With DFT-PBEsol, we obtain for the Ni<sub>3</sub>Ga<sub>2</sub>As (031) surface in Pnma, #62 (no spin) a specific surface energy of 1.4 J m⁻². Calculations on CaAs<sub>2</sub> in C2/m, #12 with DFT-r2SCAN yield a formation energy per atom of -0.8 eV atom⁻¹.